C on Si's site near the interface of nitrided SiO2 on 4H-SiC(11-20) (4H-SiC side of interface 2, depth 3.7 Å, site with 4 C neighbors) was studied in HISS (remark: one site in one model; shallow levels aren't counted), where its stable charge with the Fermi level at the VBM of 4H-SiC equals 1 e and its stable charge with the Fermi level at the CBM of 4H-SiC equals -1 e.